First-principles data

VClF3 in Aea2 was studied in r2SCAN+rVV10, where its magnetic moment equals 0.00 μB per atom. Ca2LaTl in P4/mmm, tetragonal was studied in r2SCAN meta-GGA, where its magnetic moment equals 0.00 μB per atom. Within r2SCAN+rVV10, platinous iodide in P-1, triclinic is found to have a magnetic moment of 0.00 μB per atom. KLaTc2O6 in R32, rhombohedral was studied in r2SCAN meta-GGA, where its magnetic moment equals 0.00 μB per atom. Within r2SCAN+rVV10, LiHg2InTe4 in I-42m is found to have a magnetic moment of 0.00 μB per atom. Ca2ScSbO6 in R3, rhombohedral was studied in r2SCANh, where its magnetic moment equals 0.00 μB per atom. caesium metaphosphate in P2_12_12_1, orthorhombic was studied in r2SCAN+rVV10, where its magnetic moment equals 0.00 μB per atom. Within DFT (PBE), Ca2Mn3O8 in C2/m, monoclinic is found to have a magnetic moment of 0.00 μB per atom. Within r2SCAN meta-GGA, LuAg2Zn in Fm-3m is found to have a magnetic moment of 0.00 μB per atom. Within r2SCAN+U, LiFe4PdO8 in C2/m is found to have a magnetic moment of 0.07 μB per atom. Within DFT (PBE), tetragonal TlSe in I4/mcm is found to have a magnetic moment of 0.00 μB per atom. Within r2SCAN+rVV10, TlAuSe in Pmma, orthorhombic is found to have a magnetic moment of 0.00 μB per atom.